DFT results

Calculations on the reaction O-H* + Ru(EtCp)2 → O-Ru(EtCp)* + EtCpH (Ru(EtCp)2 = bis(ethylcyclopentadienyl)ruthenium) at a full inhibitor layer of trimethoxy(phenyl)silane (bound by SiPh(OMe)3 + H* → SiC8H11O2* + CH4O; 2.1 per nm²), less one molecule per cell, on amorphous SiO2 surface bearing 4.1 OH groups per nm² (1.45 nm² slab cell, gas phase at 10 Pa) with transition-state theory on r²SCAN+rVV10 (remark: not checked against measurements; one patch of a glass that a learned potential made; the reference layer relaxed to a lower form; the slab has a lower form; with estimated vibrations) yield a log10 of the rate constant of desorption of the gaseous product in s⁻¹ (250 °C) of 2.4. With transition-state theory on rev-vdW-DF2//r²SCAN+rVV10, we obtain for the reaction O-H* + CoCp2 → O-Co(C5H5)* + CpH (CoCp2 = bis(cyclopentadienyl)cobalt) on amorphous HfO2 surface bearing 6.7 OH groups per nm² (1.19 nm² slab cell, gas phase at 10 Pa) (remark: not checked against measurements; its electronic state is in doubt; one patch of a glass that a learned potential made) a log10 of the rate constant of desorption of the gaseous product in s⁻¹ (250 °C) of 11.0.